r²SCAN+U gives a neutral Ni vacancy in Ni11Mn2O13 [P-1] (Ni-rich) a formation energy of 1.25 eV. r²SCAN+rVV10 gives a neutral barium vacancy defect in Ba<sub>2</sub>PdH<sub>4</sub> (barium palladium hydride) [Pnma] (Ba-rich regime) a formation energy of 3.16 eV. DFT (r2SCAN) predicts that a neutral Ga vacancy in RbGaH3 [P21/c] (Ga-rich) has a formation energy of 1.81 eV. DFT (r2SCAN) gives a neutral gallium vacancy defect in Al<sub>14</sub>Ga<sub>8</sub>Mg<sub>3</sub>Sr<sub>8</sub>Li<sub>7</sub>N<sub>31</sub> [P1] (Ga-rich regime) a formation energy of 2.59 eV.